formula	symmetry	case	theory	remark	result
Cs2CuVS4	Fddd	compare: mixture	PBEsol against the same mixture	-	E(compound) − E(competing-phase mixture) in PBEsol -26 meV atom⁻¹
LaVO4	No. 63	-	HSE06	-	calculated direct band gap 4.74 eV
Ca2MnMoO6	P-1	-	r2SCAN+U	the magnetic order is undecided	site magnetic moment (max.) 4.01 μ_B; μ0M 0.00 T; FM stabilisation energy against the most favourable competing order -1 meV per magnetic atom
GdAlWO6	No. 7	-	r2SCAN+U	-	calculated bandgap energy 3.17 eV